Calculated properties

Calculations on the (001) surface of MoAl [Fd-3m] (4.6 Å thin film) with r2SCAN meta-GGA yield a surface energy σ of 2.5 J/m².
Calculations on YAgS2 [C2/m] with DFT (PBEsol) (remark: without LO-TO splitting) yield an ω_max(Γ) of 316 1/cm.
With PET-OMat-S (machine-learned potential), we obtain for Ba4NiPt7P12 [P-1] a G_Hill of 35.02 GPa, an E_VRH of 92.29 GPa, a maximum zone-centre vibrational frequency of the computational cell of 474.1 1/cm, a ΔE_mix vs. P21/c BaPt2P3 and P21/c BaNi2P3 of 9.832 meV per atom, a VRH Poisson's ratio of 0.318 and a polycrystalline P-wave velocity of 4.292 km s⁻¹.
With rVV10, we obtain for Mo substituting for S in GaS [R-3m] (1 in 14) a total magnetic moment per cell of 2 μB and a largest local magnetic moment (spin contribution) of 1.657 μB.
With revTPSS, we obtain for the point defect Va(Sb)[0] in CoSb2O6 (cobalt antimonate) [P-31m] (27-atom cell, chemical potentials of the pure elements) (remark: not the ground state; doubtful: it includes the strain energy of another functional's geometry) an energy of formation of 7.5 eV.
With rMS-RPBEl, we obtain for the (101) surface of WPt3Cu2 [P4/mmm] (10.7 Å thin film) a theoretical band gap of 0.0 eV.
With r2SCAN+rVV10, we obtain for the point defect Ba(K) (12-fold site) in K3CrO8 [I-42m] (on 1 of 6 sublattice sites) a total magnetic moment per cell of 3 μB and a largest local magnetic moment (spin contribution) of 1.512 μB.
With WC, we obtain for Ge substituting for O in rock-salt CaO [Fm-3m] (12.5% Ge) a theoretical HOMO-LUMO gap of 0.000 eV.
With HSE06 hybrid DFT, we obtain for the point defect Ag(Cu)[0] in Ag8CuIn3 [P3m1] (supercell of 48 atoms) (remark: doubtful: the cells may differ in a second way, such as a distortion that only some of them made, so their differences needn't come from the stated change) a density of states N(E) averaged over approximately E_F ± 0.4 eV of 0.228 states/eV per atom.
With r2SCAN meta-GGA, we obtain for the (110) surface of Ni3AgAl4 [P4/mmm] (8.1 Å thin film) an average nearest-neighbor distance of 2.471 angstrom, a vertical distance between the film's topmost and bottommost nuclei of 6.285 angstrom and a minimum nearest-neighbour distance of 2.370 angstrom.
Calculations on a neutral H interstitial in Sr3PbTe4 [Pmmm] (32-atom cell, from the pure elements) with HSE06 hybrid DFT (remark: doubtful: it includes the strain energy of another functional's geometry) yield an energy of formation of 1.8 eV.
With HSE06 hybrid DFT, we obtain for the point defect Va(Si)[0] (next to 4 Si) in a sheet of Si2Se (supercell of 24 atoms) (remark: doubtful) an IP of 5.5 eV.
With HSE06 hybrid DFT, we obtain for Li6Nb2PO6 [P1] (far pair) a theoretical HOMO-LUMO gap of 1.151 eV.
With HSE06+D3, we obtain for P substituting for S in GaSF [Pnnm] (1 in 8) a unit-cell parameter a of 5.072 angstrom, a lattice constant b of 11.53 angstrom, a c lattice constant of 3.682 angstrom, an average bond length at the dopant site (3 nearest neighbors) of 2.322 angstrom and a change in average atomic volume of 0.096 %.
Calculations on Ga4AlBN4Bi2 [Cm] with vdW-DF3-opt2 (remark: doubtful: it includes the strain energy of another functional's geometry) yield a formation enthalpy of -0.1 eV atom⁻¹.
With r2SCAN+SOC, we obtain for a neutral Rh vacancy (next to 2 Ga, 8 Rh and 2 V) in VRh6Ga [P4/mmm] (32-atom cell, from the pure elements) an energy of formation of 2.2 eV.
Calculations on YZr4N4 [I4/m] with mBEEF yield a theoretical band gap of 0.0 eV.
With r2SCAN meta-GGA, we obtain for the point defect Sc(Ge) in wurtzite-derived magnesium germanium nitride (on 1 of 8 sublattice sites) a unit-cell parameter a of 5.583 angstrom, a lattice constant b of 6.647 angstrom, a c lattice constant of 5.178 angstrom, an average bond length at the dopant site (4 nearest neighbors) of 2.059 angstrom and a change in average atomic volume of 2.345 %.
Calculations on NbV2W9 [Immm] with OFR2 (remark: doubtful: it includes the strain energy of another functional's geometry) yield a formation enthalpy of -0.1 eV atom⁻¹.
With vdW-DF-cx, we obtain for the point defect O(F) (next to 1 Al) in Na2MgAlF7 [Imma] (on 1 of 28 sublattice sites) a total magnetic moment per cell of 1 μB and a largest local magnetic moment (spin contribution) of 0.931 μB.
Calculations on a sheet of Ge8Se3STe4 with DFT (PBEsol) yield a formation enthalpy of -0.1 eV atom⁻¹.
With PET-OMat-S (machine-learned potential), we obtain for the (100) surface of TiCoGe2 [P4/nmm] (3.7 Å thin film) a surface energy σ of 1.2 J/m².
With HSE06 hybrid DFT, we obtain for CsLiSeO4 [F-43m] a theoretical band gap of 6.2 eV.
With MACE-MPA-0 (machine-learned potential), we obtain for Mn4AlZn3 [I4/mmm] a G_Hill of 63.81 GPa, an E_VRH of 161.2 GPa, a maximum zone-centre vibrational frequency of the computational cell of 291.5 1/cm, a ΔE_mix vs. P4/mmm MnAl and P4/mmm MnZn of 3.478 meV per atom, a VRH Poisson's ratio of 0.263 and a polycrystalline P-wave velocity of 5.390 km s⁻¹.
With HSE06 hybrid DFT, we obtain for Cs2RuF2IBr3 [Fmm2] a theoretical band gap of 2.3 eV.
Calculations on Rh2O3(II)-type ferric oxide with r2SCAN meta-GGA yield a largest local magnetic moment (spin contribution) of 4.075 μB. Measurements on Fe2O3 (α, R-3c) find an ordered moment of 4.9 μB (for Fe, 4.2 K).
Calculations on the (001) surface of oP10-chromium tetraboride (5.7 Å thin film) with r2SCAN meta-GGA yield a surface energy σ of 3.3 J/m².
Calculations on the point defect Si(Pt)[0] (12-fold site) in SrPt3Si2 [P63/mmc] (supercell of 36 atoms) with r2SCAN meta-GGA (remark: doubtful) yield a density of states N(E) averaged over approximately E_F ± 0.4 eV of 0.351 states/eV per atom.
With r2SCAN meta-GGA, we obtain for Cu4ZnAl3 [Pmma] a density of states N(E) averaged over approximately E_F ± 0.4 eV of 0.187 states/eV per atom.
Calculations on the point defect Al(Sn) in Ag2MnSnS4 [I-4] (on 1 of 4 sublattice sites) with SevenNet-l3i5 (machine-learned potential) yield an energy of substitution of -1.5 eV.
With HSE06 hybrid DFT, we obtain for Se substituting for O in Zr3O [P6322] (1 in 6) an energy of substitution of 4.0 eV.
With DFT (PBEsol), we obtain for the point defect Se(Ge)[0] in Ni3GeSe4 [I-42m] (32-atom cell, chemical potentials of the pure elements) an energy of formation of 1.1 eV.